DFT results

Within LDA, rhombohedral ordered Cd0.4Hg0.6Te in R3m (remark: doubtful: it includes the strain energy of another functional's geometry) is found to have an energy of formation of -0.21 eV per atom. Within AM05, tetragonal Ti2FeCoAl8 in I4/mmm is found to have a density of states within about 0.4 eV of the Fermi level of 0.486 states/eV per atom, a spin polarisation near the Fermi level of 7.19 % and a largest spin moment on one atom of 0.699 μB.